Calculated properties

crystal  symmetry  functional  minimum optical phonon frequency ω<sub>min</sub> at the Γ point (imaginary modes negative) [1/cm]
Li5HF4  R-3m  PET-MAD-S 1.6+D3(BJ) (machine-learned potential)  116.1
hexagonal rhenium trioxide  P6/mmm  PBEsol  -61.56
triclinic CsRbLi<sub>2</sub>GeO<sub>4</sub>  P-1  MACE-MPA-0+D3(BJ) (machine-learned potential)  55.43
KGaPbS4  I-4  SevenNet-l3i5 (machine-learned potential)  66.16